Calculations on an O atom (bonded to 2 In and 1 Ga; 3.36 Å from the defect) at interstitial H (charge -1; as a hydroxyl; nearest metals Ga at 2.4 Å, In at 2.6 Å, In at 2.7 Å, Zn at 3.3 Å and In at 3.6 Å) in amorphous In-Ga-Zn-O (In:Ga:Zn = 3:1:2) with DFT-r2SCAN (remark: not checked against measurements; a learned potential made the glass; it may ionize in a larger cell; metals trap two of the electrons, and in HSE06 such forms are almost never as stable as charge +1; without the cell's charged background, about 0.2 eV higher per unit of positive charge; with the core hole its sign may differ) yield an initial-state O 1s binding energy relative to the average for oxygen in the defect-free film of -0.23 eV and an O 1s BE shift (initial state only, same atom, defective minus pristine) of 0.12 eV.
With a mean-field microkinetic model on optB88-vdW//rev-vdW-DF2 (worse than guessing on published processes), we obtain for Ru thermal ALD on Ru(0001) with RuO$_4$ as the precursor and CO as the co-reactant (doses: 10 Pa for 2 s then 100 Pa for 10 s, with 5 s purges) (remark: this model missed its lab check) an ALD window start temperature (temperature scan 50 to 400 °C) of 50 °C and an ALD process window, max. temperature (50–400 °C scanned) of 400 °C.